Calculated properties

Formula  Functional  Result
CF3 adsorbed on Rh(111)  rev-vdW-DF2  d_min(C–Rh), adsorbate C to surface Rh 2.04 Å; F–C bond length in the adsorbate 1.37 Å
CH2CCHCCH(ads) on RhAl(110) with Al/Rh termination  rev-vdW-DF2  d_min(C–Rh), adsorbate C to surface Rh 2.07 Å; d_min(C–Al), adsorbate C to surface Al 2.03 Å; max. C-H bond length (adsorbate) 1.10 Å; length of the longest C-C bond within the adsorbed species 1.47 Å